DFT results

With PET-MAD-S 1.6 (machine-learned potential), we obtain for NbSiAs in P4/nmm (remark: without LO-TO splitting) a highest optical phonon frequency at Γ of 389 cm-1.
With r2SCAN+D3(BJ), we obtain for HfMoO₆Ta₂ in R3 a calculated electronic band gap of 0.0 eV.
Calculations on LuScTe₃ in Cmc2₁ with SOGGA11 yield an orientationally averaged effective hole mass (harmonic average) of 0.411 m_0.
Calculations on LaS₃TeTl₂Y in Pm with r2SCAN meta-GGA yield a static dielectric constant ε0 of 20.